Relaxed structures from a DFT study of the Se vacancy at the Zn core of the 30° Shockley partial in ZnSe (F-43m)

They can include metastable forms and reference structures, such as a clean host or a free molecule. Learned potentials proposed many of the starting structures, and made any amorphous part.

The defect in the dipole's cell (Se287Zn288, charge +1, net moment 1 μB), relaxed in r2SCAN:
575
Lattice="21.4935 -19.6491 0.9503 20.2659 19.6491 -1.1305 0 0 16.0278" pbc="T T T"
Se 11.004 9.393 -0.54
Zn 27.239 10.239 -0.524
Se 13.346 12.682 -0.451
Se 27.239 12.671 -0.481
Se 15.69 6.119 -0.375
Zn 24.95 6.974 -0.392
Se 17.987 9.388 -0.372
Se 24.936 9.41 -0.417
Zn 13.326 10.203 -0.443
Zn 20.301 10.21 -0.365
Zn 15.68 13.472 -0.366
Zn 22.629 13.497 -0.378
Zn 22.729 3.686 -0.265
Se 22.662 6.13 -0.336
Zn 18.004 6.93 -0.337
Se 20.314 12.664 -0.348
Se 22.668 15.948 -0.31
Zn 18.065 16.765 -0.272
Se 25.274 -0.41 -0.074
Zn 13.71 0.407 -0.058
Zn 20.61 0.405 -0.089
Zn 29.277 3.996 -0.065
Se 16.16 -3.696 0.136
Zn 18.451 -2.868 0.076
Zn 25.442 -2.869 0.111
Se 30.206 -3.588 0.218
Se 13.917 -6.982 0.325
Zn 30.183 -6.097 0.314
Zn 11.547 -2.883 0.284
Zn 9.291 -6.174 0.533
Se 9.277 -3.752 0.6
Se 37.222 -3.71 0.647
Zn 32.556 -2.903 0.57
Zn 4.723 -2.859 0.759
Se 32.777 -0.416 0.843
Se 39.668 -0.42 0.8
Zn 37.38 0.415 0.833
Se 4.826 -0.406 0.894
Zn 9.396 0.328 0.996
Zn 2.547 0.429 0.966
Se 37.502 2.868 0.995
Zn 33.084 3.788 1.15
Zn 5.112 3.683 1.197
Zn 30.716 0.604 1.349
Se 33.058 6.198 1.27
Se 9.814 2.779 1.362
Zn 7.51 6.911 1.398
Se 30.764 2.987 1.488
Se 12.163 6.057 1.534
Zn 28.395 7.05 1.5
Se 28.406 9.46 1.483
Zn 26.085 13.492 1.54
Zn 12.178 3.557 1.583
Se 26.122 6.161 1.615
Zn 14.48 6.896 1.614
Se 14.488 9.372 1.569
Se 21.466 9.393 1.637
Zn 16.811 10.187 1.627
Zn 23.771 10.225 1.596
Se 16.835 12.653 1.637
Se 23.773 12.667 1.617
Se 16.956 2.852 1.727
Zn 26.103 3.728 1.732
Se 19.186 6.121 1.674
Zn 21.488 6.944 1.67
Zn 19.158 13.477 1.659
Se 19.207 15.936 1.722
Zn 21.533 16.776 1.706
Se 23.863 2.85 1.772
Zn 19.256 3.669 1.753
Se 21.79 -0.421 1.93
Se 28.682 -0.419 1.938
Zn 17.15 0.403 1.911
Zn 24.076 0.406 1.915
Se 14.874 -0.428 1.953
Se 24.246 -16.766 2.103
Zn 19.582 -15.951 2.105
Se 19.63 -3.683 2.088
Se 26.637 -3.675 2.144
Zn 14.978 -2.876 2.131
Zn 21.934 -2.873 2.078
Se 19.677 -13.5 2.194
Se 26.654 -13.501 2.225
Zn 22.006 -12.677 2.182
Se 22.032 -10.219 2.205
Zn 17.411 -9.394 2.242
Zn 24.355 -9.409 2.224
Se 17.383 -6.95 2.221
Se 24.351 -6.945 2.188
Zn 19.691 -6.134 2.173
Zn 26.671 -6.148 2.235
Zn 28.962 -2.901 2.19
Zn 15.115 -12.648 2.287
Se 29.013 -10.251 2.313
Se 15.099 -10.217 2.322
Se 31.347 -6.939 2.339
Zn 12.752 -6.149 2.33
Se 12.703 -3.723 2.284
Zn 31.332 -9.429 2.397
Zn 10.467 -9.407 2.474
Se 10.449 -6.981 2.521
Zn 33.686 -6.177 2.508
Se 33.736 -3.698 2.571
Zn 8.138 -2.877 2.615
Se 5.83 -3.722 2.744
Zn 36.087 -2.904 2.662
Se 36.235 -0.437 2.839
Zn 40.846 0.419 2.812
Se 8.237 -0.498 2.893
Zn 6.013 0.387 2.922
Zn 33.988 0.454 2.862
Se 1.375 -0.412 2.953
Zn 36.462 3.71 3.05
Se 34.134 2.884 3.143
Se 6.264 2.845 3.204
Zn 31.907 7.017 3.295
Zn 8.661 3.524 3.385
Se 8.667 6.041 3.405
Zn 29.552 3.806 3.534
Se 29.589 6.216 3.465
Zn 10.984 6.889 3.515
Se 10.997 9.376 3.464
Zn 27.236 10.251 3.509
Se 27.236 12.678 3.534
Se 13.43 2.811 3.63
Se 15.686 6.11 3.63
Zn 24.951 6.975 3.63
Se 17.986 9.383 3.635
Se 24.936 9.411 3.595
Zn 13.323 10.182 3.566
Zn 20.301 10.206 3.644
Se 13.351 12.656 3.567
Zn 15.682 13.46 3.642
Zn 22.629 13.493 3.632
Se 27.327 2.884 3.704
Zn 15.736 3.646 3.707
Se 22.663 6.13 3.679
Zn 18.001 6.924 3.672
Se 20.312 12.661 3.659
Se 22.665 15.944 3.698
Zn 18.074 16.758 3.737
Se 20.431 2.85 3.778
Zn 22.712 3.685 3.778
Se 11.418 -0.521 3.91
Se 18.323 -0.418 3.931
Se 25.241 -0.429 3.945
Zn 13.644 0.349 3.936
Zn 20.611 0.402 3.922
Zn 27.485 0.455 3.927
Se 20.739 -16.774 4.099
Zn 23.081 -15.949 4.102
Se 16.155 -3.688 4.142
Se 23.117 -3.685 4.098
Zn 18.449 -2.867 4.083
Zn 25.427 -2.889 4.128
Se 23.158 -13.491 4.182
Zn 18.558 -12.667 4.213
Zn 25.492 -12.683 4.22
Se 18.563 -10.219 4.241
Se 25.521 -10.217 4.233
Zn 20.879 -9.402 4.211
Se 20.859 -6.948 4.181
Zn 16.215 -6.131 4.226
Zn 23.172 -6.144 4.184
Se 30.202 -3.627 4.237
Se 16.239 -13.497 4.274
Zn 13.944 -9.397 4.336
Zn 27.851 -9.419 4.3
Se 13.915 -6.965 4.329
Se 27.86 -6.941 4.253
Zn 30.184 -6.129 4.33
Zn 11.557 -2.875 4.324
Se 11.627 -10.211 4.464
Zn 9.287 -6.159 4.547
Se 9.268 -3.742 4.609
Zn 32.556 -2.92 4.573
Se 37.233 -3.723 4.661
Zn 4.721 -2.87 4.772
Se 32.771 -0.424 4.846
Se 39.698 -0.429 4.812
Se 4.809 -0.413 4.908
Zn 37.418 0.41 4.853
Zn 2.535 0.43 4.969
Se 37.577 2.86 5.038
Zn 5.094 3.686 5.19
Zn 33.085 3.788 5.183
Se 33.066 6.203 5.272
Zn 30.749 0.651 5.424
Se 9.9 2.782 5.446
Zn 7.501 6.92 5.373
Se 30.763 3.019 5.496
Se 12.181 6.103 5.542
Zn 28.416 7.013 5.496
Se 28.413 9.436 5.492
Zn 12.21 3.629 5.588
Se 26.135 6.15 5.622
Zn 14.501 6.915 5.621
Se 14.494 9.384 5.583
Se 21.469 9.394 5.647
Zn 16.816 10.192 5.634
Zn 23.777 10.225 5.611
Se 16.837 12.655 5.648
Se 23.779 12.67 5.627
Zn 26.094 13.495 5.559
Se 16.955 2.854 5.736
Zn 26.165 3.716 5.718
Se 19.188 6.122 5.685
Zn 21.493 6.943 5.685
Zn 19.16 13.478 5.667
Se 19.21 15.935 5.735
Zn 21.534 16.777 5.715
Zn 10.297 0.321 5.82
Se 23.903 2.852 5.78
Zn 19.259 3.668 5.776
Se 21.784 -0.421 5.944
Zn 17.145 0.405 5.92
Zn 24.065 0.407 5.936
Se 14.866 -0.427 5.958
Se 28.706 -0.411 5.95
Se 24.232 -16.766 6.105
Zn 19.635 -15.947 6.126
Se 19.626 -3.682 6.097
Zn 14.988 -2.869 6.147
Zn 21.928 -2.873 6.088
Se 19.696 -13.496 6.208
Se 26.647 -13.499 6.224
Zn 22.02 -12.673 6.194
Se 22.038 -10.216 6.215
Zn 17.413 -9.391 6.25
Zn 24.36 -9.409 6.234
Se 17.383 -6.948 6.228
Se 24.352 -6.946 6.197
Zn 26.673 -6.152 6.245
Zn 19.689 -6.132 6.182
Se 26.637 -3.677 6.153
Zn 28.961 -2.9 6.199
Zn 15.122 -12.645 6.291
Se 15.102 -10.213 6.329
Se 29.01 -10.249 6.313
Zn 12.756 -6.162 6.347
Se 12.717 -3.735 6.301
Zn 31.334 -9.441 6.405
Se 31.35 -6.953 6.354
Zn 10.463 -9.407 6.487
Se 10.45 -6.983 6.527
Zn 33.687 -6.184 6.517
Se 33.736 -3.705 6.577
Zn 8.157 -2.875 6.645
Zn 36.089 -2.909 6.669
Se 5.843 -3.713 6.756
Se 36.244 -0.442 6.841
Zn 40.859 0.419 6.829
Se 8.208 -0.445 6.86
Zn 33.998 0.45 6.869
Zn 5.972 0.455 6.908
Se 1.385 -0.413 6.968
Zn 36.482 3.713 7.061
Se 6.269 2.89 7.198
Se 34.164 2.878 7.151
Zn 31.922 7.012 7.305
Zn 8.661 3.65 7.367
Se 8.659 6.12 7.401
Zn 29.565 3.81 7.531
Se 29.604 6.215 7.48
Zn 10.996 6.904 7.531
Se 11.001 9.39 7.48
Zn 27.256 10.218 7.528
Se 27.244 12.655 7.546
Se 13.446 2.84 7.635
Se 15.689 6.119 7.64
Zn 24.973 6.961 7.639
Se 17.986 9.388 7.643
Se 24.945 9.401 7.605
Zn 13.325 10.195 7.581
Zn 20.3 10.211 7.649
Se 13.348 12.671 7.586
Zn 22.628 13.497 7.637
Se 27.348 2.879 7.718
Zn 15.754 3.661 7.719
Se 22.678 6.126 7.69
Zn 18.002 6.931 7.679
Se 20.313 12.665 7.666
Zn 15.682 13.463 7.653
Se 22.668 15.948 7.705
Zn 18.071 16.76 7.747
Se 20.467 2.858 7.792
Zn 22.767 3.68 7.798
Se 18.331 -0.413 7.94
Zn 20.621 0.409 7.94
Zn 27.503 0.451 7.948
Se 11.464 -0.468 7.97
Se 25.253 -0.425 7.953
Zn 13.71 0.407 7.957
Se 20.76 -16.775 8.128
Zn 23.096 -15.947 8.121
Se 23.118 -3.681 8.106
Zn 18.456 -2.862 8.096
Zn 25.427 -2.883 8.136
Se 23.167 -13.49 8.196
Zn 18.561 -12.665 8.22
Zn 25.502 -12.685 8.232
Se 18.565 -10.217 8.248
Se 25.525 -10.218 8.244
Zn 20.881 -9.399 8.218
Se 20.86 -6.945 8.189
Zn 16.219 -6.131 8.235
Zn 23.173 -6.139 8.192
Se 16.164 -3.688 8.153
Se 30.203 -3.624 8.243
Se 16.244 -13.495 8.28
Zn 13.945 -9.401 8.345
Zn 27.857 -9.428 8.313
Se 13.921 -6.969 8.342
Se 27.862 -6.945 8.262
Zn 30.182 -6.123 8.338
Zn 11.548 -2.883 8.3
Se 11.63 -10.212 8.473
Zn 9.292 -6.176 8.551
Se 9.277 -3.754 8.615
Zn 32.559 -2.917 8.577
Se 37.229 -3.722 8.674
Zn 4.723 -2.859 8.775
Se 32.79 -0.435 8.845
Se 39.692 -0.427 8.82
Se 4.83 -0.406 8.91
Zn 37.411 0.413 8.862
Zn 9.396 0.329 9.007
Zn 2.55 0.43 8.984
Se 37.567 2.862 9.064
Zn 5.113 3.684 9.213
Zn 33.087 3.761 9.172
Se 33.065 6.187 9.284
Zn 30.769 0.637 9.42
Se 9.811 2.779 9.375
Zn 7.511 6.914 9.415
Se 30.778 3.003 9.5
Se 12.161 6.057 9.549
Zn 28.46 6.94 9.543
Se 28.428 9.383 9.516
Zn 12.175 3.557 9.596
Se 26.156 6.143 9.641
Zn 14.479 6.895 9.63
Se 14.489 9.37 9.59
Se 21.465 9.395 9.65
Zn 16.81 10.187 9.643
Zn 23.771 10.224 9.607
Se 23.773 12.667 9.63
Zn 26.086 13.49 9.556
Se 16.958 2.853 9.742
Se 19.186 6.123 9.687
Zn 21.49 6.946 9.681
Se 16.836 12.652 9.657
Zn 19.158 13.477 9.674
Se 19.209 15.935 9.742
Zn 21.534 16.777 9.721
Se 23.982 2.866 9.808
Zn 19.26 3.67 9.77
Zn 26.277 3.712 9.777
Zn 17.151 0.404 9.928
Se 14.874 -0.428 9.968
Se 21.815 -0.408 9.957
Se 28.715 -0.395 9.97
Zn 24.106 0.419 9.959
Se 24.247 -16.765 10.121
Zn 19.626 -15.947 10.142
Se 19.639 -3.675 10.107
Zn 14.978 -2.876 10.148
Zn 21.943 -2.861 10.101
Se 19.693 -13.495 10.219
Se 26.656 -13.499 10.243
Zn 22.017 -12.67 10.201
Se 22.038 -10.213 10.223
Zn 24.359 -9.402 10.24
Se 17.388 -6.946 10.237
Se 24.354 -6.939 10.204
Zn 19.695 -6.127 10.191
Zn 26.673 -6.138 10.247
Se 26.639 -3.667 10.158
Zn 28.957 -2.871 10.195
Zn 15.111 -12.652 10.293
Se 15.104 -10.218 10.335
Se 29.014 -10.248 10.334
Zn 17.415 -9.391 10.257
Zn 12.75 -6.152 10.349
Se 12.703 -3.724 10.301
Zn 31.332 -9.422 10.418
Se 31.346 -6.931 10.369
Zn 10.46 -9.412 10.494
Se 10.447 -6.986 10.54
Zn 33.68 -6.152 10.535
Se 33.72 -3.668 10.607
Zn 8.138 -2.88 10.63
Zn 36.081 -2.902 10.679
Se 5.83 -3.723 10.759
Se 36.237 -0.439 10.849
Zn 40.852 0.42 10.836
Se 8.239 -0.499 10.905
Zn 6.015 0.39 10.939
Zn 33.988 0.438 10.908
Se 1.38 -0.412 10.972
Zn 36.448 3.714 11.081
Se 6.266 2.847 11.219
Se 34.125 2.872 11.171
Zn 31.896 7.006 11.311
Zn 8.663 3.527 11.399
Se 8.67 6.045 11.422
Se 29.647 6.058 11.531
Zn 10.986 6.894 11.531
Se 11 9.382 11.481
Zn 27.245 10.235 11.505
Se 27.237 12.665 11.543
Se 13.426 2.811 11.641
Se 15.684 6.109 11.643
Zn 24.953 6.975 11.624
Se 17.985 9.384 11.648
Se 24.938 9.411 11.604
Zn 13.323 10.193 11.583
Se 13.35 12.67 11.585
Zn 22.627 13.495 11.643
Zn 15.731 3.646 11.717
Se 22.665 6.13 11.686
Zn 17.998 6.926 11.681
Zn 20.298 10.209 11.654
Se 20.312 12.663 11.673
Zn 15.683 13.468 11.659
Se 22.665 15.945 11.712
Se 20.451 2.855 11.784
Se 27.543 2.922 11.78
Zn 29.962 3.604 11.828
Zn 22.74 3.683 11.766
Zn 18.069 16.762 11.753
Se 11.413 -0.524 11.926
Se 18.328 -0.417 11.946
Zn 13.64 0.349 11.947
Zn 20.616 0.407 11.937
Se 25.322 -0.392 11.975
Zn 27.585 0.492 12.026
Se 20.757 -16.775 12.14
Zn 23.093 -15.944 12.127
Se 23.145 -3.664 12.117
Zn 18.451 -2.867 12.1
Se 23.165 -13.485 12.203
Zn 18.552 -12.666 12.229
Zn 25.497 -12.672 12.238
Se 25.527 -10.204 12.25
Zn 20.88 -9.395 12.227
Se 20.87 -6.939 12.197
Zn 16.214 -6.136 12.242
Zn 23.185 -6.124 12.202
Se 16.157 -3.691 12.158
Se 30.189 -3.577 12.249
Zn 25.458 -2.852 12.153
Se 16.231 -13.499 12.288
Se 18.563 -10.218 12.257
Zn 13.942 -9.41 12.349
Zn 27.855 -9.399 12.317
Se 13.915 -6.976 12.345
Se 27.865 -6.916 12.268
Zn 30.181 -6.085 12.35
Zn 11.554 -2.878 12.339
Se 11.627 -10.227 12.478
Zn 9.283 -6.163 12.561
Se 9.266 -3.745 12.624
Zn 32.511 -2.795 12.575
Se 37.227 -3.716 12.681
Zn 4.72 -2.866 12.784
Se 39.684 -0.425 12.829
Se 32.613 -0.262 12.827
Se 4.81 -0.411 12.922
Zn 37.399 0.41 12.868
Zn 2.536 0.432 12.987
Zn 30.871 1.532 13.132
Se 37.552 2.86 13.068
Zn 32.672 3.612 13.055
Zn 5.101 3.691 13.208
Se 32.987 6.061 13.271
Zn 7.505 6.93 13.388
Zn 28.411 6.991 13.44
Se 9.901 2.783 13.46
Se 28.414 9.416 13.492
Zn 12.21 3.629 13.602
Se 12.183 6.103 13.555
Se 26.127 6.162 13.626
Zn 14.502 6.916 13.634
Se 14.497 9.386 13.594
Zn 16.819 10.195 13.648
Zn 23.771 10.229 13.612
Se 23.777 12.673 13.637
Zn 26.091 13.5 13.559
Se 16.95 2.852 13.742
Zn 26.185 3.734 13.658
Se 19.183 6.122 13.693
Zn 21.486 6.947 13.684
Se 21.465 9.396 13.656
Se 16.84 12.658 13.662
Zn 19.161 13.481 13.681
Se 19.209 15.938 13.748
Zn 21.533 16.779 13.728
Zn 10.296 0.323 13.837
Se 23.923 2.859 13.773
Zn 19.252 3.669 13.769
Zn 17.139 0.403 13.929
Zn 24.082 0.411 13.935
Se 14.86 -0.43 13.969
Se 21.797 -0.417 13.954
Se 29.006 -0.129 13.979
Se 24.24 -16.764 14.127
Se 19.632 -3.686 14.11
Zn 21.935 -2.87 14.101
Zn 19.617 -15.945 14.15
Se 19.691 -13.493 14.224
Se 26.652 -13.494 14.24
Zn 22.019 -12.664 14.209
Se 22.047 -10.204 14.229
Zn 24.371 -9.381 14.248
Se 17.376 -6.969 14.241
Se 24.384 -6.909 14.211
Zn 19.684 -6.14 14.195
Se 26.717 -3.583 14.169
Zn 14.985 -2.872 14.159
Zn 29.035 -2.684 14.201
Zn 15.053 -12.717 14.295
Se 15.072 -10.268 14.34
Se 29.015 -10.237 14.326
Zn 17.386 -9.419 14.262
Zn 26.706 -6.078 14.258
Se 12.715 -3.741 14.314
Zn 31.337 -9.423 14.418
Se 31.351 -6.93 14.363
Zn 12.753 -6.168 14.359
Zn 10.461 -9.416 14.493
Se 10.448 -6.991 14.54
Zn 33.679 -6.134 14.517
Se 33.71 -3.643 14.563
Zn 8.156 -2.873 14.658
Zn 36.071 -2.883 14.676
Se 5.842 -3.71 14.766
Se 36.184 -0.415 14.846
Zn 40.85 0.419 14.842
Zn 33.916 0.454 14.829
Se 8.208 -0.444 14.875
Zn 5.972 0.456 14.923
Se 1.378 -0.411 14.981
Zn 36.344 3.702 15.03
Se 33.958 2.898 15.067
Se 6.273 2.891 15.214
Zn 31.944 6.991 15.291
Zn 8.664 3.651 15.382
Se 8.662 6.121 15.413
Se 29.586 6.262 15.479
Zn 10.999 6.907 15.543
Se 13.446 2.839 15.648
Se 27.238 2.873 15.736
Zn 15.755 3.66 15.73
Se 20.441 2.853 15.786
Se 18.322 -0.419 15.947
Zn 27.544 0.43 15.874
Se 11.463 -0.468 15.984
Se 20.753 -16.776 16.142
Zn 23.091 -15.944 16.135
Se 23.132 -3.675 16.116
Se 23.166 -13.487 16.208
Zn 18.534 -12.677 16.227
Zn 25.502 -12.679 16.244
Zn 20.872 -9.403 16.229
Se 20.863 -6.947 16.2
Zn 16.215 -6.14 16.245
Zn 23.177 -6.135 16.202
Se 16.205 -13.509 16.289
Se 18.553 -10.227 16.259
Se 25.528 -10.21 16.255
Zn 27.858 -9.415 16.322
Se 27.866 -6.927 16.272
Zn 13.939 -9.414 16.352
Se 11.624 -10.233 16.479
